Calculated properties

formula	space group	system	method	remark	result
LiPt2	Fd-3m	-	r2SCAN meta-GGA	-	Fermi-level density of states 0.35 per eV per atom
HgCo(CO3)2	R-3, No. 148	-	r2SCAN+U	-	distance between the nearest carbon and oxygen atoms 1.29 angstrom; distance between the nearest cobalt and oxygen atoms 2.10 angstrom; distance between the nearest mercury and oxygen atoms 2.38 angstrom
Sc6SbAs2Se3	C2/m	-	r2SCAN meta-GGA	-	unscreened Drude ħω_p 3.64 eV; minimum unscreened ħω_p over polarizations 2.99 eV; energy of the lowest plasmon mode 17.63 eV; solar absorptivity of the opaque material 59 %; luminous transmittance of a 10 nm thick film 49 %; hyperbolic bandwidth 0.00 eV
Sr2Ir3ZnSn4	P-4m2	119Sn Mössbauer spectrum	r2SCAN meta-GGA	-	mean IS (vs. CaSnO3 or SnO2) 1.65 mm/s
ZnSnBiSb	R3m	-	r2SCAN+rVV10	-	11 component of the elastic stiffness tensor in Voigt notation 74.3 GPa; 12 component of the elastic stiffness tensor in Voigt notation 38.4 GPa; 13 component of the elastic stiffness tensor in Voigt notation 25.4 GPa; 33 component of the elastic stiffness tensor in Voigt notation 75.0 GPa; 44 component of the elastic stiffness tensor in Voigt notation 17.8 GPa; 14 component of the elastic stiffness tensor in Voigt notation -5.5 GPa
LiTlTmCl5	C2/c, No. 15	-	r2SCAN+rVV10 shifted to the HSE06 gap	4f levels left out	photon energy at which the direct absorption coefficient reaches 1 μm⁻¹ 5.59 eV; calculated E_onset − Eg 0.29 eV; photon energy at which the direct absorption coefficient reaches 10 μm⁻¹ 5.90 eV; linear absorption coefficient (direct transitions, 589 nm) 0.00 per μm; theoretical maximum power conversion efficiency of a 0.5 μm thick solar cell from direct absorption 0.0 %
C7H6AgI2NS	P21/c	-	r2SCAN+rVV10	-	1s orbital population per H atom (occupied states) 0.6; barycentre of the filled part of the H 1s band referenced to the valence band edge Ev -6.92 eV; 3p orbital population per S atom (occupied states) 3.6; barycentre of the filled part of the S 3p band referenced to the valence band edge Ev -5.03 eV; 5p orbital population per I atom (occupied states) 5.6; barycentre of the filled part of the I 5p band referenced to the valence band edge Ev -1.54 eV
CaNi5Ga2	Immm, No. 71	-	r2SCAN meta-GGA	-	Vzz at the Ca nucleus -1.35 ×10²¹ V/m²; (Vxx − Vyy)/Vzz at the Ca site 0.84; Ca quadrupolar coupling constant CQ (absolute value) 1.34 MHz; frequency of the uppermost Ca NQR line 0.265 MHz; Vzz at the Ga nucleus 3.67 ×10²¹ V/m²; (Vxx − Vyy)/Vzz at the Ga site 0.52
LaTiTaO6	C2, No. 5	-	r2SCAN meta-GGA	-	cell volume per atom 13.2 Å³/atom
Li2Sc2IrPdSn2	P-4m2	-	r2SCAN meta-GGA	-	average Bader charge of Li 0.84 e; average Bader charge of Sc 1.52 e; average Bader charge of Ir -2.17 e; average Bader charge of Pd -1.57 e; average Bader charge of Sn -0.49 e
K4V2O3(SO4)4	P-1, No. 2	-	r2SCAN shifted to the HSE06 gap	-	index of refraction at 589 nm along a principal axis tilted 38° from b 1.69; refractive index at 589 nm for light polarized at 35° to a 1.73; n at 589 nm along the indicatrix axis 54° from the crystallographic c axis 1.74
YbSnF6	R-3, No. 148	-	r2SCAN meta-GGA	-	ρλ along the worst axis 114 ×10⁻¹⁶ Ω m²